DFT results

1. ordered Ba0.75Sr0.25Cl2 in Pm-3m: revTPSS (remark: doubtful: it includes the strain energy of another functional's geometry) E_mix (ref. SrCl2 and BaCl2, both Fm-3m) 5.065 meV per atom